| formula | symmetry | case | theory | remark | result |
|---|---|---|---|---|---|
| Ca₆TiO₈ | #225 | - | HSE06 | - | minimum anti-site pair energy 2.25 eV |
| ZrCl2 | P63/mmc | - | r²SCAN+rVV10 | - | shear modulus of elasticity 24 GPa; tensile modulus 60 GPa |
| orthorhombic perovskite gadolinium orthogallate | - | Fᵢ | r2SCAN | - | partial atomic volume of a single added F atom 12.4 Å³; net spin moment change of the simulation cell after inserting one fluorine atom 1 Bohr magnetons |
| MnFeB₃ | #63 | (010) facet | RPBE | on (010), next to B and Fe | final-state energy EFS for N₂ dissociation (adjacent fragments, RPBE) 0.38 eV |
| TbGa3(BO3)4 | R32 | - | HSE06 with spin-orbit coupling where it matters, over all directions | without spin-orbit coupling | effective mass of electrons 0.56 mₑ |
| Rb2WF6 | P-3m1 | - | r²SCAN+U | - | average volume per atom 16.7 Å³/atom |
| CaCu5-type SrCu₅ | - | (112̄1) facet | r2SCAN | - | surface energy 1.09 J/m2 |
| Ruddlesden-Popper Ba2ZrO4 | I4/mmm | (001) surface | RPBE | on (001), nearest to Ba and O | activation barrier Ea for dissociating gaseous H₂ on the surface, calculated with the RPBE functional 0.194 eV; ETS for H₂ dissociation in RPBE 0.19 eV |
| ZnHfO₃ | #167 | (112̄0) facet | the study of adsorption in HSE06 (starting from r²SCAN's structures) | - | E_ads(F) from HSE06 0.74 eV |
| Pd₄Ag | #166 | (011̄5) facet | r2SCAN | - | surface energy 1.39 J/m2 |
| Hf3Mn8Al | P3m1 | dilute Cu solute | r2SCAN | - | E_sol(Cu) -0.09 eV; solution enthalpy ΔH_sol of Cu at the solid solubility limit 0.20 eV; V(cell with one Cu solute) − V(pristine cell) 0.6 Å³; heat of solution at saturation minus that from the element 0.28 eV |
| Mg₄HfN₄ | #2 | - | r2SCAN | - | density 4.83 g/cc; signed distance to the hull of all other phases (positive above) 113 meV atom⁻¹; cohesive energy 4.74 eV/atom |
| Nd₄Ni₇In₈ | #65 | - | r2SCAN | - | shear modulus of elasticity 40 GPa; tensile modulus 105 GPa |
| Ti₃MnB₄ | #47 | - | r2SCAN | the magnetic order is undecided | total magnetic moment per atom 0.00 μ_B/atom |
| NbNi₄₇Ge₁₆ | #139 | - | r2SCAN | - | density 9.32 g/cc; signed distance to the hull of all other phases (positive above) 24 meV atom⁻¹; cohesive energy 4.72 eV/atom; N(EF) 0.46 per eV per atom |
| Zr₃GeC₂ | #194 | - | r2SCAN | - | compression modulus 172 GPa |
| Si₂BAs | #122 | Mgᵢ | the study of a defect (r²SCAN, against HSE06's band edges) | - | energy of formation of the defect with the Fermi energy at the gap centre, in the growth limit that favours it 3.42 eV; interstitial formation energy at mid-gap (elemental reference) 2.23 eV |
| LaRhO3 | Pnma | (011) surface | r2SCAN | - | surface energy 1.67 J/m2 |
| Ca2NdNbO6 | P21/c | (100) surface | r2SCAN | - | surface energy 0.98 J/m2 |
| half-Heusler ThRhSb | - | (310) facet | r2SCAN | - | surface energy 1.23 J/m2 |
| Bi₂Mg₄O₉ | #165 | - | r²SCANh | - | average volume per atom 11.3 Å³/atom |
| CN | #166 | - | HSE06 | - | calculated smallest valence-to-conduction band separation at the same k-point 3.12 eV |
| Sr2MgTeO6 | I4/m | - | r²SCAN+U+rVV10 | - | E_form -2.66 eV/atom |
| NbAl₃₁Bi₁₆Sb₁₆ | #5 | (210) facet | r²SCAN+rVV10 | - | surface energy 0.66 J/m2 |